Calculated properties

| Formula | Space group | Case | Functional | Remark | Isotropic part of the ²⁹Si hyperfine tensor [MHz] | ²⁹Si anisotropic hyperfine parameter b (with A∥ = a + 2b) [MHz] |
|---|---|---|---|---|---|---|
| 3C-SiC | F$\bar{4}$3m | B-B pair (B$_\text{C}$–B$_\text{C}$), 3C polytype, charge +1, spin 1/2, about Cs symmetry, nucleus: Si with 3 C at 1.86 to 1.90 Å and 1 B at 2.14 Å, 2.14 Å from the atom with the most spin, mean of 2 alike | PBEsol on HSE06 geometries | probably depends on the cell's size; the isotropic part lacks core polarization | -3.83 | -3.03 |
| Si | - | Ge-Cu pair (Ge$_\text{Si}$–Cu$_\text{i}$), charge 0, spin 1/2, about C2v symmetry, nucleus: Si with 4 Si at 2.36 Å, 4.71 Å from the atom with the most spin, mean of 2 alike | HSE | probably depends on the cell's size; the isotropic part lacks core polarization | -26.7 | -0.35 |